Computed values

Calculations on Ti4Au4AlTl3 in P-43m with DFT-PBEsol yield a m_e* of 0.62 m_0.
With DFT-r2SCAN, we obtain for Cs2PdTeSe in Pmc21 a m_e* of 0.75 m_0.
Calculations on Cs2PdTe2 (cesium palladium telluride) in #55 with DFT-PBEsol yield a m_e* of 0.57 m_0.
With SCAN+rVV10, we obtain for ordered In0.25Ga0.75Te0.25Se0.75 in #8 a m_e* of 0.14 m_0.
Calculations on Cu4ScInAl2Se8 in Amm2 with DFT-PBEsol yield a m_e* of 0.09 m_0.
Calculations on Sn4PtS3Se7 in #8 with HISS (remark: doubtful: differences from other cells or methods may come from unequal k-meshes, smearings or other settings) yield a m_e* of 0.59 m_0.
Calculations on ScIn3S6 (scandium indium sulfide) in #11 with DFT-r2SCAN yield a m_e* of 1.25 m_0.
With rVV10, we obtain for a two-dimensional crystal of CdI2-type silicon disulfide (3-layer) a m_e* of 0.29 m_0.
With WC, we obtain for ordered Al0.5Ga0.5PTe2Se2 in #1 (remark: doubtful: it relaxed to a cell whose proportions differ from the given one's by over 8%) a m_e* of 0.65 m_0.
Calculations on ordered Mg0.4Cd0.2Zn0.4Se in #119 with DFT-r2SCAN yield a m_e* of 0.16 m_0.
With r2SCAN+D3(BJ), we obtain for a two-dimensional crystal of tritin tetroxide in #14 (1 layer thick) a m_e* of 0.73 m_0.
With rVV10, we obtain for a two-dimensional crystal of γ-H4NI (2-layer) a m_e* of 0.38 m_0.
Calculations on PbCdOCl2 in #14 with DFT-PBEsol yield a m_e* of 0.74 m_0.
Calculations on ordered GeSe0.25Te0.75 in #13 with BEEF-vdW yield a m_e* of 0.09 m_0.
Calculations on Cs2SrSn2Se4 (cesium strontium tin selenide) in #12 with DFT-r2SCAN yield a m_e* of 0.36 m_0.
Calculations on Rb2CdSnCl6 (rubidium cadmium tin chloride) in #148 with rVV10 yield a m_e* of 0.42 m_0.
With SCAN+rVV10, we obtain for CdZn2O3 in Cmc21 a m_e* of 0.12 m_0.
Calculations on ordered Mg0.2Zn0.8Se0.2Te0.3S0.5 in #6 with DFT-r2SCAN yield a m_e* of 0.18 m_0.
With DFT-PBEsol, we obtain for KAgReBr5Cl in #1 a m_e* of 1.18 m_0.
Calculations on strontium yttrium oxide in #63 with DFT-PBEsol yield a m_e* of 0.71 m_0.
With DFT-r2SCAN, we obtain for ScBi2AlO6 (scandium bismuth aluminum oxide) in #14 (remark: doubtful) a m_e* of 0.59 m_0.
With DFT-r2SCAN, we obtain for Th4PNAs2O2 in #6 (remark: doubtful: this method may have relaxed the cell to another structure than the given one) a m_e* of 1.81 m_0.
Calculations on barium diselenite in #15 with r2SCAN+D3(BJ) yield a m_e* of 1.09 m_0.
With DFT-HSE06, we obtain for ordered Al0.25In0.5Ga0.25Te0.25Se0.25S0.5 in #6 a m_e* of 0.35 m_0.